Calculated properties

formula & symmetry & theory & atomic volume [Å^3/atom] \\
\hline
GeSb$_{2}$Te$_{4}$ & R3m & rev-vdW-DF2 & 31.2 \\